We ran Boltzmann equation in PET-MAD, on a structure that the potential relaxed and DFT didn't on monoclinic Cu12CdZn5Ge5PoSe24 in C2 (temperature: 300) and found that its average lattice thermal conductivity at 300 K from the Boltzmann transport equation with a machine-learned potential is 1.74 W/m·K, its lattice thermal conductivity along the most conductive direction at 300 K from the Boltzmann transport equation with a machine-learned potential is 1.87 W/m·K, its lattice contribution to the thermal conductivity at 300 K, minimized over direction (Boltzmann equation, ML interatomic potential) is 1.59 W/m·K, its MLIP-based Boltzmann-transport lattice thermal conductivity anisotropy (highest/lowest direction) at 300 K is 1.18, its isotopically pure mean κ_L at 300 K (MLIP, BTE) is 1.75 W/m·K and its mean relative phonon linewidth at 300 K (BTE, machine-learning potential) is 3.02 %.